1. HgPbSn2SeTe3 in Amm2: DFT-PBEsol Sn–neighbour distance averaged over the 2 closest atoms 2.959 Å